Calculated properties

compound  symmetry  system  functional  enthalpy of formation [eV atom⁻¹]
rhombohedral Na3OCl  R-3  -  r2SCAN meta-GGA  -1.6
monoclinic WHfO5  C2/c  -  HSE06 hybrid DFT  -2.7
Zr6Ta3Mo2C9  R-3m  no spin  r2SCAN meta-GGA  -0.8
α-Hg3S2Cl2  -  -  DFT (PBE)  -0.4
AcRh  Fm-3m  -  r2SCAN meta-GGA  -0.6
monoclinic PbCsSb  C2/m  -  r²SCAN+rVV10  -0.5
hexagonal Hg3AsSe4Cl  P6_3mc  -  rev-vdW-DF2  -0.3
ZnFeOF3  Cc  -  r²SCAN+U  -2.3